Calculated properties

Task: estimate the r2SCAN result for the (101) surface of Ni2Pt (Immm) (slab: large).
Answer: energy of oxygen adsorption with the regularized-restored SCAN (r²SCAN) functional 0.66 eV